Calculated properties

compound & symmetry & case & functional & remark & principal ¹⁷O hyperfine value (smallest in size) [MHz] & principal ¹⁷O hyperfine value (middle in size) [MHz] & principal ¹⁷O hyperfine value (largest in size) [MHz] & core-polarization part of the isotropic ¹⁷O hyperfine coupling [MHz] \\
\hline
HfZrO4 & Pc & N on O's site next to Sc on Hf's site, polar orthorhombic phase, Hf and Zr in alternate (001) planes, charge +1, spin 1/2, on the O site with 2 Hf and 1 Zr at a mean 2.11 Å, about C1 symmetry, nucleus: O with 2 Hf at 2.12 to 2.29 Å and 2 Zr at 2.16 to 2.19 Å, 2.52 Å from the atom with the most spin & HSE06 & - & -3.23 & -3.32 & -11.5 & 1.88 \\
o-HfO2 & Pca2_1 & nearest-neighbor O_i–O_i pair, charge +1, spin 1/2, about C1 symmetry, nucleus: O with 3 Hf at 2.07 to 2.16 Å, 2.63 Å from the atom with the most spin & HSE06 & this charge is never the stable one; the electron may be partly the host's own & -1.75 & -1.83 & -12.1 & 2.62 \\
α-Al2O3 & R-3c & nearest-neighbor Si_Al–Zr_Al pair, charge -1, spin 1/2, about C1 symmetry, nucleus: O with 4 Al at 1.88 to 1.97 Å, 3.42 Å from the atom with the most spin & HSE06 & this charge is never the stable one & -16.7 & -16.7 & -21.1 & 0.63 \\
monoclinic ZrO2 & P2_1/c & Mo_Zr, charge +1, spin 1/2, about C1 symmetry, nucleus: O with 3 Zr at 2.17 to 2.29 Å, 1 Mo at 2.19 Å and 1 O at 2.43 Å, 2.19 Å from the atom with the most spin & HSE06 & - & 2.41 & -2.91 & 6.21 & -0.46 \\